Within transition-state theory on rev-vdW-DF2//r2SCAN+rVV10, the reaction Ru(tmm)(CO)3 → Ru(tmm)(CO)2* + CO* (Ru(tmm)(CO)3 = tricarbonyl(trimethylenemethane)ruthenium) at a full inhibitor layer of hexafluoroacetylacetone (enol) (bound by Hhfac → C5HO2F6* + ½ H2; 2.7 per nm²), less one molecule per cell, on bare Cu(111) surface (A = 1.48 nm², P = 10 Pa) (remark: not checked against measurements; the inhibitors move aside, over an unknown barrier; the product can fall back, so it assumes a further step that takes 1 s; with estimated vibrations) is found to have a log10 of the net rate per site in s⁻¹, ignoring competing reactions (150 °C) of -3.9, a log10 of the net rate per site in s⁻¹, ignoring competing reactions (250 °C) of -5.7 and a log10 of the net rate per site in s⁻¹, ignoring competing reactions (350 °C) of -6.9.

Within transition-state theory on rev-vdW-DF2//r2SCAN+rVV10, the reaction [S]* + Ta(NMe2)5 → NMe2* + [S]Ta(NMe2)4 (Ta(NMe2)5 = pentakis(dimethylamido)tantalum) at a full inhibitor layer of butanethiol (bound by BuSH → C4H9* + S* + ½ H2; 2.7 per nm²) on bare W(110) surface (A = 1.48 nm², P = 10 Pa) (remark: not checked against measurements; with estimated vibrations) is found to have a log10 of the net rate per site in s⁻¹, ignoring competing reactions (150 °C) of -35.9, a log10 of the net rate per site in s⁻¹, ignoring competing reactions (250 °C) of -28.6 and a log10 of the net rate per site in s⁻¹, ignoring competing reactions (350 °C) of -23.7.

The reaction C2H2N3* + H2 → triazole + H* at a full inhibitor layer of 1,2,4-triazole (bound by triazole + OH* → C2H2N3* + H2O; 3.4 per nm²) on amorphous SiO2 with 4.1 OH per 100 Å² of surface (A = 1.45 nm², P = 10 Pa) was studied in transition-state theory on rev-vdW-DF2//r2SCAN+rVV10 (remark: r2SCAN+rVV10 missed its lab check on layers' densities and losses; one patch of a glass that a learned potential made; the loss may only thin the layer; the slab has a lower form), where its log10 of the net rate per site in s⁻¹, ignoring competing reactions (150 °C) equals -12.7, its log10 of the net rate per site in s⁻¹, ignoring competing reactions (250 °C) equals -9.8, its log10 of the net rate per site in s⁻¹, ignoring competing reactions (350 °C) equals -7.9 and its log10 of the net rate per site in s⁻¹, ignoring competing reactions (450 °C) equals -6.5.

Within transition-state theory on rev-vdW-DF2//r2SCAN+rVV10, the reaction C5HF6O2* + H* → Hhfac at a full inhibitor layer of hexafluoroacetylacetone (enol) (bound by Hhfac + OH* → C5HO2F6* + H2O; 2.5 per nm²) on amorphous HfO2 with 6.7 OH per 100 Å² of surface (1.19 nm² periodic slab model) (remark: r2SCAN+rVV10 missed its lab check on layers' densities and losses; one patch of a glass that a learned potential made) is found to have a log10 of the net rate per site in s⁻¹, ignoring competing reactions (150 °C) of -5.3, a log10 of the net rate per site in s⁻¹, ignoring competing reactions (250 °C) of -1.7, a log10 of the net rate per site in s⁻¹, ignoring competing reactions (350 °C) of 0.7 and a log10 of the net rate per site in s⁻¹, ignoring competing reactions (450 °C) of 2.4.